## AgMnZrS4 (space group Imma)
MACE-MPA-0 (machine-learned potential) results
remark: not the ground state
Debye temperature Θ$_D$ from the average sound velocity: 239.7 K

## K$_2$CdSnS$_4$ (space group I-42m)
DFT-PBEsol results
Debye temperature Θ$_D$ from the average sound velocity: 223.4 K

## Cu$_8$Au (space group Immm)
PET-OMAD-S (machine-learned potential) results
Debye temperature Θ$_D$ from the average sound velocity: 311.2 K

## Ta$_2$WMn (space group P4/mmm)
DFT-PBEsol results
Debye temperature Θ$_D$ from the average sound velocity: 326.8 K

## Mg$_6$Y$_6$Rh$_2$Ag$_2$ZnAu (space group P-6)
PET-MAD-S 1.6 (machine-learned potential) results
Debye temperature Θ$_D$ from the average sound velocity: 244.8 K

## Ag$_7$Au$_2$ (space group C2/m)
EAM (force field) results
Debye temperature Θ$_D$ from the average sound velocity: 207.1 K

## LaIrAl$_2$ (space group R3m)
DFT-PBEsol results
Debye temperature Θ$_D$ from the average sound velocity: 270.9 K

## HgPbTe$_2$ (space group P4/mmm)
PET-OMat-S (machine-learned potential) results
Debye temperature Θ$_D$ from the average sound velocity: 141.3 K

## WRh3 (space group Pmmn)
DFT-PBEsol results
Debye temperature Θ$_D$ from the average sound velocity: 449.7 K

## La$_4$PtPd$_3$ (space group Pmm2)
DFT-PBEsol results
Debye temperature Θ$_D$ from the average sound velocity: 176.8 K

## Sc$_5$SiS$_4$ (space group I4/m)
DFT-PBEsol results
Debye temperature Θ$_D$ from the average sound velocity: 529.4 K

## ScGaSi$_2$O$_7$ (space group C2)
SevenNet-l3i5 (machine-learned potential) results
Debye temperature Θ$_D$ from the average sound velocity: 627.8 K

## Ca2SnSiO6 (space group C2/m)
rigid-ion Morse (force field) results
Debye temperature Θ$_D$ from the average sound velocity: 649.0 K

## Zr$_2$GaC (space group R3m)
DFT-PBEsol results
Debye temperature Θ$_D$ from the average sound velocity: 469.8 K

## Pd6Pt2Zn3Cd (space group I4mm)
PET-OMat-S (machine-learned potential) results
Debye temperature Θ$_D$ from the average sound velocity: 275.8 K

## VMoCu$_{10}$ (space group C2/m)
MACE-MPA-0 (machine-learned potential) results
Debye temperature Θ$_D$ from the average sound velocity: 331.1 K